gaseous Mg(EtCp) (name: (ethylcyclopentadienyl)magnesium) was studied in B2GP-PLYP-D3(BJ)//ωB97X-D3(BJ) (remark: not checked against measurements), where its vertical ionization energy equals 6.63 eV, its adiabatic ionisation potential (AIP) equals 6.43 eV, its vertical first electron affinity equals 0.68 eV, its adiabatic electron affinity (EA_a) equals 0.99 eV and its vertical detachment energy of the anion equals 1.24 eV.
gaseous TiH (name: titanium monohydride) was studied in ωB97M-V//ωB97X-D3(BJ) (remark: not checked against measurements), where its vertical ionization energy equals 6.52 eV, its adiabatic ionisation potential (AIP) equals 6.50 eV, its vertical first electron affinity equals 0.65 eV, its adiabatic electron affinity (EA_a) equals 0.67 eV and its vertical detachment energy of the anion equals 0.71 eV.
Within r2SCAN-D4//ωB97X-D3(BJ), gaseous CHF2Br (name: bromodifluoromethane) (remark: this method's mean absolute error is over its lab check's limit) is found to have a vertical ionization energy of 11.30 eV.
Within PBE0-D3(BJ)//ωB97X-D3(BJ), gaseous RuH2Cl2 (name: dichlorodihydridoruthenium) (remark: not checked against measurements) is found to have a vertical ionization energy of 9.94 eV, an adiabatic ionization energy (rearranged cation) of 9.05 eV, a vertical first electron affinity of 2.33 eV, an adiabatic electron affinity (EA_a) of 2.56 eV and a vertical detachment energy of the anion of 2.82 eV.
Within r2SCAN-D4//ωB97X-D3(BJ), gaseous Si(NH2) (name: amidosilicon) (remark: not checked against measurements) is found to have a vertical ionization energy of 7.09 eV and an adiabatic ionisation potential (AIP) of 7.03 eV.
Within r2SCAN-D4//ωB97X-D3(BJ), gaseous MoO2I (name: iododioxomolybdenum) (remark: not checked against measurements) is found to have a vertical ionization energy of 9.07 eV, an adiabatic ionisation potential (AIP) of 8.85 eV and an adiabatic electron affinity (EA_a) of 2.53 eV.
Within CCSD(T)//ωB97X-D3(BJ), gaseous GaH(AsH3) (name: (arsine)hydridogallium) (remark: not checked against measurements) is found to have a vertical ionization energy of 7.88 eV, an adiabatic ionisation potential (AIP) of 7.46 eV, a vertical first electron affinity of 0.13 eV, an adiabatic electron affinity (EA_a) of 0.23 eV and a vertical detachment energy of the anion of 0.33 eV.
Within r2SCAN-D4//ωB97X-D3(BJ), gaseous SbEtCl2 (name: dichloro(ethyl)antimony) (remark: not checked against measurements) is found to have a vertical ionization energy of 9.15 eV, an adiabatic ionisation potential (AIP) of 8.83 eV, an adiabatic electron affinity (EA_a) of 1.65 eV and a vertical detachment energy of the anion of 3.16 eV.
gaseous Ir(SiH3)(CO)2 (name: dicarbonyl(silyl)iridium) was studied in CCSD(T)//ωB97X-D3(BJ) (remark: not checked against measurements), where its vertical ionization energy equals 8.61 eV, its adiabatic ionisation potential (AIP) equals 8.09 eV, its vertical first electron affinity equals 1.53 eV, its adiabatic electron affinity (EA_a) equals 1.82 eV and its vertical detachment energy of the anion equals 2.00 eV.
Within ωB97M-V//ωB97X-D3(BJ), gaseous Mo(O)MeCl (name: chloro(methyl)oxomolybdenum) (remark: not checked against measurements) is found to have a vertical ionization energy of 9.23 eV, an adiabatic ionisation potential (AIP) of 8.47 eV, a vertical first electron affinity of 1.52 eV, an adiabatic electron affinity (EA_a) of 1.64 eV and a vertical detachment energy of the anion of 1.69 eV.
gaseous Si(tBu)F2 (name: (tert-butyl)difluorosilicon) was studied in B2GP-PLYP-D3(BJ)//ωB97X-D3(BJ) (remark: not checked against measurements), where its vertical ionization energy equals 8.34 eV, its adiabatic ionisation potential (AIP) equals 7.27 eV, its vertical first electron affinity equals 0.96 eV and its vertical detachment energy of the anion equals 2.19 eV.
gaseous SiMe3Br (name: bromotrimethylsilane) was studied in CCSD(T)//ωB97X-D3(BJ) (remark: not checked against measurements), where its vertical ionization energy equals 10.19 eV and its adiabatic ionisation potential (AIP) equals 9.81 eV.
gaseous GaMe2(OSiH3) (name: dimethyl(siloxo)gallium) was studied in ωB97M-V//ωB97X-D3(BJ) (remark: not checked against measurements), where its vertical ionization energy equals 9.94 eV, its adiabatic ionisation potential (AIP) equals 9.16 eV, its adiabatic electron affinity (EA_a) equals 0.25 eV and its vertical detachment energy of the anion equals 1.30 eV.
Within B2GP-PLYP-D3(BJ)//ωB97X-D3(BJ), gaseous Ta(OMe) (name: methoxotantalum) (remark: not checked against measurements; spin-contaminated) is found to have a vertical ionization energy of 6.52 eV, a vertical first electron affinity of 0.27 eV, an adiabatic electron affinity (EA_a) of 0.26 eV and a vertical detachment energy of the anion of 0.37 eV.
Within CCSD(T)//ωB97X-D3(BJ), gaseous MoO2Et (name: ethyldioxomolybdenum) (remark: not checked against measurements) is found to have a vertical ionization energy of 8.24 eV, an adiabatic ionisation potential (AIP) of 8.15 eV, a vertical first electron affinity of 1.28 eV, an AEA (anion rearranges) of 2.76 eV and a vertical detachment energy (VDE) of the structurally rearranged anion of 3.44 eV.
Within CCSD(T)//ωB97X-D3(BJ), gaseous OsCl4 (name: osmium tetrachloride) (remark: not checked against measurements; a ground state's spin is unsure) is found to have a vertical ionization energy of 9.82 eV, an adiabatic ionisation potential (AIP) of 9.05 eV, a vertical first electron affinity of 3.66 eV and an adiabatic electron affinity (EA_a) of 4.14 eV.